With HSE06 on r2SCAN geometries, we obtain for an O atom (bonded to 4 Zn at 1.91 to 2.00 Å) in indium zinc oxide (amorphous, 1 In per 3 Zn) (defect-free, quenched sample 1) (remark: such values missed their lab check; a learned potential made the glass) a quadrupole coupling C_Q of ¹⁷O of 1.90 MHz.
With HSE06, we obtain for vacant N site near the junction of Si<sub>4</sub>O<sub>5</sub>N<sub>2</sub> with the (001) surface of Si (0.6 Å into the Si from interface 1, at a site bonded to 3 Si, Fermi level at the VBM of Si, against N2 molecules) (remark: one site in one model; not checked against measurements) a formation energy (charge +1) of 2.72 eV and a formation energy (charge -1) of 3.21 eV.
With rev-vdW-DF2//r2SCAN+rVV10, we obtain for the reaction O-Ta(NMe2)4* + H → O-Ta(NMe2)3* + HNMe2 (ligand's removal by a hydrogen atom; following O-H* + Ta(NMe2)5 → O-Ta(NMe2)4* + HNMe2; the grafted Ta is bonded to one O of the surface) on α-cristobalite SiO2(101) with 4.9 single silanols per nm² (1.63 nm² cell) (remark: not checked against measurements) a transition-state energy (relative to the separated reactants) of -0.55 eV.
Calculations on the gas-phase electron-impact dissociative ionization e + SnF<sub>3</sub>(OH) → SnF<sub>3</sub>⁺ + OH + 2e with ωB97M-V//ωB97X-D3(BJ) (remark: not checked against measurements) yield a thermochemical threshold energy at 0 K of 13.75 eV.
With ωB97M-V//ωB97X-D3(BJ), we obtain for the gas-phase dissociative ionization e⁻ + Cu(OH)(dmap) → Cu(dmap)⁺ + OH + 2 e⁻ (dmap: 1-dimethylamino-2-propoxo) (remark: not checked against measurements) a thermochemical threshold energy at 0 K of 10.33 eV.
With r2SCAN+rVV10//rev-vdW-DF2, we obtain for CH<sub>3</sub>CH<sub>2</sub>NHCH<sub>3</sub> adsorbed on the Ni/Si-terminated NiSi(111) surface (remark: the same calculation in rev-vdW-DF2 missed its lab check on binding energies) a harmonic free energy of adsorption at 10 Pa (200 °C) of -0.45 eV, a harmonic free energy of adsorption at 10 Pa (300 °C) of -0.19 eV and a harmonic free energy of adsorption at 10 Pa (400 °C) of 0.07 eV.
With r2SCAN+rVV10, we obtain for the reaction Si-Si + H2O → Si-OH + H-Si of one molecule with one Si-Si bond in a-Si:H with 10 at.% H (H<sub>12</sub>Si<sub>108</sub> model) (at one 2.43 Å bond picked for a low transition state and for a low product, with the attacked Si bonded to 4 Si, and the leaving Si to 4 Si at angles of 62°, 91° and 119° to the bond) (remark: a learned potential made the glass; some cells of the glass have a lower form; the highest of 2 saddles) a zero-point correction to the transition-state energy (relative to the free gas and the empty glass) of 0.04 eV.
With HSE06 on r2SCAN geometries, we obtain for an O atom (neighbours Ga at 1.89 Å (which has 3 O), Ga at 1.92 Å (4 O), In at 2.24 Å (6 O); 2.03 Å from the defect) at an O vacancy holding one H (charge 0; as H on metal; the missing O was bonded to 3 Ga; nearest metals Ga at 1.6 Å, Ga at 1.9 Å, Ga at 2.3 Å, Ga at 3.4 Å and Ga at 3.6 Å) in amorphous In-Ga oxide (In:Ga = 1:5) (remark: not checked against measurements; a learned potential made the glass; this form is never the stable one in HSE06) an isotropic ¹⁷O hyperfine coupling of -60.4 MHz, a principal ¹⁷O hyperfine value (smallest in size) of -46.6 MHz, a principal ¹⁷O hyperfine value (middle in size) of -46.9 MHz and a principal ¹⁷O hyperfine value (largest in size) of -87.8 MHz.
Calculations on the isolated neutral Sr–Ag diatomic system (lowest electronic state found, spin-unrestricted) with scalar-relativistic r2SCAN yield a net number of unpaired spins (0.8 Å apart) of 1, a net number of unpaired spins (0.9 Å apart) of 1, a net number of unpaired spins (1 Å apart) of 1, a net number of unpaired spins (1.1 Å apart) of 1, a net number of unpaired spins (1.2 Å apart) of 1 and a net number of unpaired spins (1.3 Å apart) of 1.
With LAK on r2SCAN geometries, we obtain for the O atom (of those within 4 Å) whose 1s level changes most at an O vacancy holding one H (charge +1) in indium zinc oxide (amorphous, 1 In per 2 Zn) (remark: such values missed their lab check; a learned potential made the glass; some sites include a lasting rearrangement of the glass) a size of the quadrupole coupling C_Q of ¹⁷O (mean over 6 sites) of 3.81 MHz, a size of the quadrupole coupling C_Q of ¹⁷O (lowest of 6 sites) of 1.82 MHz, a size of the quadrupole coupling C_Q of ¹⁷O (highest of 6 sites) of 5.23 MHz and a scatter (1σ) of the size of the quadrupole coupling C_Q of ¹⁷O (over 6 sites) of 1.54 MHz.
Calculations on iron at an interstitial site (Fe<sub>i</sub>) in 4H-CSi (4H polytype, charge -2, no free-carrier scattering, 1e20 defects/cm³, averaged over directions) with r2SCAN + T-matrix and Boltzmann transport (remark: this method missed its lab check on dopants that give free carriers; the defect's scattering is probably a little low) yield a lattice thermal conductivity at 300 K (free paths limited by boundaries to 20 nm) of 24.1 W/(m K), a lattice thermal conductivity at 300 K (free paths limited by boundaries to 100 nm) of 50.0 W/(m K) and a lattice thermal conductivity at 300 K (free paths limited by boundaries to 1000 nm) of 91.7 W/(m K).
With PBEsol on r2SCAN geometries, we obtain for substitutional Ge on the W site in amorphous W<sub>2</sub>N (mean over sites) (remark: not checked against measurements; a learned potential made the glass; some hops end in hardly any well; only 1 site gave a value; sites were chosen for an easy hop of the host's atom) a barrier to hop into a neighbouring W vacancy of 2.58 eV and an activation energy of the vacancy hop relative to W's own (barrier difference less binding) of -0.70 eV.